First-principles data

Formula; Symmetry; Case; Theory; DOS near EF (about ±0.2 eV) [states/eV per atom]; Spin polarization P close to the Fermi level [%]; Maximum site-projected spin moment [μB]
MoCsSO6; P312, No. 149; -; WC; 0.233; 29.77; 0.348
Li5RhO4; C2/m; -; TPSS; 0.329; -99.98; 1.350
VNb2CN2; P-3m1; on the lattice of TaNb2CN2; AM05; 0.678; 31.64; 1.164
Ga2NiFe4; R-3m, No. 166; +0.75% biaxial strain in the (0001) plane; MS-B86bl; 0.520; -4.66; 2.367